First-principles data

According to PBEsol ΔSCF on r²SCAN+rVV10 geometries, a C atom (bonded to 2 C, and to 2 Ru of the surface) of intact adsorbed 3-hexyne on Ru(0001) with 1 ML of H in fcc sites (θ = 0.99 nm⁻²) (remark: its lab check passed, but had no case like this; at best metastable, as a reacted form is lower; a bond of the surface opens) has a core-level C 1s binding energy (from the Fermi level, calibrated to one measured line) of 283.98 eV.
At the RPBE ΔSCF on r²SCAN+rVV10 geometries level, a C atom (in CH3Ga; bonded to 3 H and Ga) of reacted GaMe3 (split into CH3Ga (on Ir) and 2 × CH3 (on Ir)) on bare Ir(111) (coverage 0.98 per nm²) (remark: its lab check passed, but had no case like this; other products may be lower) shows a core-level C 1s binding energy (from the Fermi level, calibrated to one measured line) of 283.64 eV.
According to RPBE ΔSCF on r²SCAN+rVV10 geometries, a C atom (bonded to H and 2 C, and to Ti of the surface) of intact adsorbed (benzene)(1,3-cyclohexadiene)ruthenium on pristine TiN(100) (θ = 0.86 nm⁻²) (remark: its lab check passed, but had no case like this; partly dissociated, with a bond stretched by over 18%) has a core-level C 1s binding energy (from the Fermi level, calibrated to one measured line) of 284.45 eV.
At the RPBE ΔSCF on r²SCAN+rVV10 geometries level, a C atom (in C10H9Ru; bonded to H, 2 C and Ru; one of 6 alike) of reacted RuCp2 (split into C10H9Ru (on Al and Ru) and H (on Ru)) on pristine RuAl(110) (θ = 1.00 nm⁻²) (remark: its lab check passed, but had no case like this; other products may be lower) shows a core-level C 1s binding energy (from the Fermi level, calibrated to one measured line) of 284.64 eV.